Calculated properties

| crystal | space group | system | method | remark | result | expt. |
|---|---|---|---|---|---|---|
| tetragonal Ta2WC2Si | I4mm | - | MACE-MPA-0 (machine-learned potential) | - | mean atomic volume 13.3 Å3/atom | - |
| tetragonal SrLa2Zn3 | P4/mmm | lattice fixed to that of CaLa2Zn3 | r²SCAN | - | average nearest-neighbor distance 3.202 Å; average distance from the Sr site to its 8 nearest neighbors 3.323 Å | - |
| orthorhombic cesium strontium bromide | Pnma | - | HSE | - | formation energy -2.24 eV/atom | - |
| tetragonal CaGaN | P4/nmm | - | optB88-vdW | - | formation energy -1.07 eV/atom | - |
| orthorhombic Li2BaGeSe2S2 | Fmm2 | - | AM05 | - | mean atomic volume 23.7 Å3/atom | - |
| HfVPtS6 | P3m1 | - | rVV10 | without LO-TO splitting | highest-frequency Γ mode without LO–TO splitting 332 cm^-1 | - |
| HfZrGe2As2 | P4mm | - | MACE-MPA-0 (machine-learned potential) | - | elastic constant C44 33.64 GPa; Poisson's ratio (Voigt–Reuss–Hill average) 0.282; polycrystalline P-wave velocity 4.749 km s⁻¹; vt (polycrystal) 2.619 km s⁻¹; Debye temperature (elastic) 328.4 K | - |
| tetragonal VW2TiSi8 | P4/mmm | - | r²SCAN | - | ρph(300 K) in the ab plane 15.75 μΩ·cm; c-axis ρe-ph at 300 K 43.02 μΩ·cm; λe-ph 0.279; electron mean free path (EMFP) at 300 K 10.57 nm | - |
| tetragonal Sn5Ge4Si | I-4 | - | HSE | - | formation energy 0.06 eV/atom | - |
| orthorhombic ZrZn5 | Cmmm | - | DFT-LDA | - | near-Fermi-level density of states (DOS, window half-width ≈ 0.2 eV) 0.358 states/eV per atom | - |
| cubic LiTiPdIn | F-43m | - | HSE | doubtful: it includes the strain energy of another functional's geometry | formation energy -0.55 eV/atom | - |
| triclinic TiNi2Al9 | P-1 | - | r²SCAN | - | near-Fermi-level density of states (DOS, window half-width ≈ 0.4 eV) 0.437 states/eV per atom; G_VRH 46.98 GPa; Hill-averaged Young's modulus 124.2 GPa; Γ-point frequency of the computational cell's topmost phonon branch 399.9 cm^-1; Poisson's ratio (Voigt–Reuss–Hill average) 0.322; polycrystalline P-wave velocity 6.778 km s⁻¹ | - |
| ScRh2NiB | P4/mmm | +3% biaxial strain in the (110) plane | rev-vdW-DF2 | - | near-Fermi-level density of states (DOS, window half-width ≈ 0.2 eV) 0.069 states/eV per atom; E_strained − E_unstrained 22.76 meV per atom; mean biaxial stress (tension positive) 9.150 GPa | - |
| tetragonal tristrontium aluminate | I4/mmm | (001) plane strained biaxially by -0.8% | B3PW91 | - | calculated bandgap 3.92 eV | unstrained Sr3Al2O6 (Pa-3): band gap = 6.3 eV |
| tetragonal BaPd2P4 | I4/mmm | - | HSE | doubtful: it includes the strain energy of another functional's geometry | formation energy -0.80 eV/atom | - |
| monoclinic AlGaSe3 | Cc | - | GGA-PBEsol | - | directional harmonic mean hole mass ⟨1/mh*⟩⁻¹ 0.455 m_e; G_VRH 14.82 GPa; Hill-averaged Young's modulus 37.24 GPa; Γ-point frequency of the computational cell's topmost phonon branch 420.6 cm^-1; mixing energy relative to Ga2Se3 and Al2Se3 in the I41md structure 2.245 meV per atom; Poisson's ratio (Voigt–Reuss–Hill average) 0.256 | - |
| rhombohedral PbHg4SeTe4 | R3m | - | M06-SX | - | calculated smallest direct gap 0.484 eV | - |
| tetragonal IrCuZn4 | P4/mmm | - | vdW-DF-cx | - | mean atomic volume 16.3 Å3/atom | - |
| V4CN3 | P2/m | - | r²SCAN | - | near-Fermi-level density of states (DOS, window half-width ≈ 0.2 eV) 0.519 states/eV per atom | - |
| tetragonal PtRhB2 | I-4m2 | at 4.5 GPa | r²SCAN+SOC | - | calculated bandgap 0.00 eV | - |
| cubic BeZn3Te4 | P-43m | (111) plane strained biaxially by +0.75% | r²SCAN | - | calculated bandgap 2.16 eV | - |
| orthorhombic ScV2N3 | Immm | lattice fixed to that of ScTi2N3 | HSE | - | near-Fermi-level density of states (DOS, window half-width ≈ 0.2 eV) 0.481 states/eV per atom | - |
| InSb3N2As2 | P3m1 | - | optB86b-vdW | doubtful: it relaxed to a cell whose proportions differ from the given one's by over 8% | formation energy 0.39 eV/atom | - |
| tetragonal silver zinc tin sulfide | I-42m | (001) plane strained biaxially by +1.5% | CAM-B3LYP | - | lowest zone-center optical phonon frequency (negative if imaginary) 55.75 cm^-1 | - |
| tetragonal Ti2Pt2NiCuAl2 | P-4m2 | - | r²SCAN | without LO-TO splitting | highest-frequency Γ mode without LO–TO splitting 337 cm^-1 | - |
| orthorhombic Ge3Si7 | Imm2 | +1% strain along the [010] axis, no transverse cell relaxation | r²SCAN | - | lowest zone-center optical phonon frequency (negative if imaginary) 85.05 cm^-1 | - |
| CuAu-ordered CuInS2 | P-4m2 | +3% biaxial strain in the (110) plane, other dimensions held | DFT-LDA | - | lowest zone-center optical phonon frequency (negative if imaginary) 68.86 cm^-1 | - |
| tetragonal MgSnP2 | I-42d | - | r²SCAN | - | calculated bandgap 1.76 eV | - |
| orthorhombic MgHgZnS3 | Imm2 | - | GGA-PBEsol | - | directional harmonic mean hole mass ⟨1/mh*⟩⁻¹ 0.382 m_e; G_VRH 20.56 GPa; Hill-averaged Young's modulus 55.77 GPa; Poisson's ratio (Voigt–Reuss–Hill average) 0.356; polycrystalline P-wave velocity 4.378 km s⁻¹ | - |
| monoclinic RbAsS2 | Cc | (010) plane strained biaxially by +1% | r²SCAN | - | static k value 7.3 | - |
| tetragonal SiW | P4/nmm | - | PET-OMat-S (machine-learned potential) | - | lowest zone-center optical phonon frequency (negative if imaginary) 165.1 cm^-1 | - |
| rhombohedral Ca2CdSO6 | R-3 | - | GGA-PBEsol | without LO-TO splitting | highest-frequency Γ mode without LO–TO splitting 743 cm^-1 | - |